DFT results

According to AM05, a Pt_Al center in B2 nickel monoaluminide (1 in every 16 substituted) (remark: doubtful: it includes the strain energy of another functional's geometry) has a substitution energy of 0.57 eV.
According to PBEsol, a Zr_La center in NiLaSrO₄ (space group Cmcm) (1 in every 4 substituted) (remark: doubtful: the cell isn't fully relaxed) has a substitution energy of 0.30 eV.
According to PET-MAD-S 1.6 (machine-learned potential), Cd substituting for Mg (8-fold site) in Mg5Au3 (space group P63/mcm) (1 in 20) has a substitution energy of 0.41 eV.
According to PBEsol, a Sr_La center in ZnLa₂BaS₅ (space group I4/mcm) (1 in every 8 substituted) has a substitution energy of 1.94 eV.
According to SCAN+rVV10, a Si_Bi center (site 2 of 2) in Bi₂ScLaO₆ (space group R3) (1 in every 6 substituted) (remark: doubtful: it includes the strain energy of another functional's geometry) has a substitution energy of -4.08 eV.
At the PET-OMat-S (machine-learned potential) level, Ni substituting for Zn in Ti2ZnN (space group P63/mmc) (1 in 8) shows a substitution energy of 0.31 eV.
At the HSE06 level, a Sb_Zn center in ordered Hg₀.₇₅Zn₀.₂₅S (space group P4̄3m) (1 in every 4 substituted) (remark: doubtful: it includes the strain energy of another functional's geometry) shows a substitution energy of 3.36 eV.
According to HSE06, Pb substituting for Sn in Sr4SnO6 (space group R-3c) (1 in 4) has a substitution energy of 2.84 eV.